First-principles data

| crystal | space group | theory | calculated band gap with spin-orbit coupling [eV] | expt. |
|---|---|---|---|---|
| Pu$_{2}$AsS | R$\bar{3}$m, No. 166 | DFT-r2SCAN | 0.00 | - |
| PtPd$_{3}$Mn$_{2}$ | Cmmm, No. 65 | DFT-r2SCAN | 0.00 | - |
| Bi$_{10}$Sr$_{11}$ | I4/mmm, No. 139 | r²SCAN+rVV10 | 0.00 | - |
| InAu$_{4}$ | C2/m, No. 12 | DFT-r2SCAN | 0.00 | - |
| Sn$_{7}$Os$_{3}$ | Im$\bar{3}$m, No. 229 | DFT-r2SCAN | 0.00 | - |
| In$_{2}$AgPt$_{2}$ | P4/mbm, No. 127 | DFT-r2SCAN | 0.00 | - |
| MgGaSnS4 | Imma | DFT-r2SCAN | 0.00 | - |
| IrAg$_{3}$Cl$_{6}$F$_{2}$ | C2/m, No. 12 | DFT-r2SCAN | 0.00 | - |
| BiZn$_{4}$Mg | F$\bar{4}$3m, No. 216 | DFT-r2SCAN | 0.00 | - |
| Bi$_{2}$In$_{6}$Ni | P$\bar{6}$2m, No. 189 | DFT-HSE06 | 0.00 | - |
| AlPtLa$_{4}$ | P2$_{1}$/m, No. 11 | DFT-r2SCAN | 0.00 | - |
| Y5AgTe4 | I4/m | r²SCAN+rVV10 | 0.00 | - |
| Sn$_{3}$Pt$_{4}$ScSr$_{2}$ | P$\bar{4}$m2, No. 115 | DFT-r2SCAN | 0.00 | - |
| CrI$_{2}$F$_{2}$ | Cmmm, No. 65 | r²SCAN+U+rVV10 | 0.00 | - |
| Au$_{2}$MgCa$_{6}$ | Immm, No. 71 | DFT-r2SCAN | 0.00 | - |
| TaSe2 | P63mc | r²SCAN+rVV10 | 0.00 | TaSe2 (phase not stated): band gap 0 eV (a metal, no gap) |